formula & system & functional & Wiberg bond index (WBI) for the Ti-O bond to the departing group & charge of the central Ti in Knizia's intrinsic atomic orbital scheme [e] & IAO charge on the leaving O [e] \\
\hline
the second transition state in the aqueous cleavage of the Ti-O bond of Ti(OH)3-OTi(OH)3 (a cluster model of TiO2) by F⁻ & 2 further explicit waters, etchant at 1 mol/L, a path on which the metal first binds the new group; at this point: Ti-O breaks & ωB97M-V/SMD//B3LYP-D4 & 0.08 & 1.54 & -0.77 \\